First-principles data

1. KSb (P21/c): r2SCAN+rVV10 mean Bader charge (K) 0.76 e, mean Bader charge (Sb) -0.76 e
2. NaTaCl6 (P21/c): r2SCAN+rVV10 mean Bader charge (Na) 0.89 e, mean Bader charge (Ta) 2.61 e, mean Bader charge (Cl) -0.58 e
3. LaY2Ga4 (Immm): r2SCAN mean Bader charge (La) 1.44 e, mean Bader charge (Y) 1.59 e, mean Bader charge (Ga) -1.16 e
4. Pb3O2(SO3) (Cmc21): r2SCAN+rVV10 mean Bader charge (Pb) 1.33 e, mean Bader charge (S) 2.57 e, mean Bader charge (O) -1.31 e
5. CaMgAgGe2 (I-4m2): r2SCAN mean Bader charge (Ca) 1.42 e, mean Bader charge (Mg) 1.56 e, mean Bader charge (Ag) -0.56 e, mean Bader charge (Ge) -1.21 e
6. Nb7B6C3 (Cmmm): r2SCAN mean Bader charge (Nb) 1.52 e, mean Bader charge (B) -0.84 e, mean Bader charge (C) -1.85 e
7. C3H8N2S2 (P21/c): r2SCAN+rVV10 mean Bader charge (C) 0.27 e, mean Bader charge (H) 0.26 e, mean Bader charge (N) -1.21 e, mean Bader charge (S) -0.26 e
8. Y2HfNbN4 (P2/m): r2SCAN mean Bader charge (Y) 1.81 e, mean Bader charge (Hf) 2.20 e, mean Bader charge (Nb) 1.88 e, mean Bader charge (N) -1.92 e